Computed values

When C2Ge5PSi6Sn2 (space group Cm) (far pair) is calculated with mBEEF, the electronic density of states near the Fermi level (within about 0.4 eV) is 0.149 states/eV per atom.